First-principles data

We ran PET-OMat-S (machine-learned potential) on Pd2Pt4Ge3 [Amm2, #38] (remark: doubtful: the cell and its end members may not have kept one structure) and found that its mixing energy relative to Pt2Ge and Pd2Ge in the P-62m structure is -35.75 meV per atom.